DFT results

CuAg2Au in I4/mmm by DFT-r2SCAN => formation energy -0.03 eV/atom
monoclinic Ag$_2$La$_2$Zn in C2/m, No. 12 by DFT-r2SCAN => distance between the nearest silver and zinc atoms 2.65 Å, distance between the nearest lanthanum and silver atoms 3.17 Å, distance between the nearest lanthanum and zinc atoms 3.20 Å